DFT results

According to PBEsol on HSE06 geometries, a Be–Be defect pair (Be$_{Si}$–Be$_{Si}$) in 4H-SiC (P6$_{3}$mc, hexagonal) (4H polytype, charge -1, spin 1/2, on the hexagonal site of Si and the hexagonal site of Si, about C1 symmetry, nucleus: Si with 4 C at 1.84 to 1.93 Å, 1.87 Å from the atom with the most spin) (remark: the isotropic part lacks core polarization) has an A$_{iso}$(²⁹Si) of 14.1 MHz and a silicon-29 dipolar hyperfine coupling constant (A∥ − A$_{iso}$)/2 of -0.62 MHz.